crystal  symmetry  method  remark  energy of mixing ΔE_mix (reference states: Al4As3Sb and Al4P3Sb, both in space group Pmm2) [meV per atom]
Al4AsP2Sb  No. 25  PBEsol0  doubtful: it includes the strain energy of another functional's geometry  7.383